DFT results

BaSr3Ti4O12 (space group #123), ion: H, by: interstitial, directions: 3
functional: a learned potential (on structures that it relaxed and DFT didn't)
migration barrier for interstitial H in all three directions, by a learned potential: 0.594 eV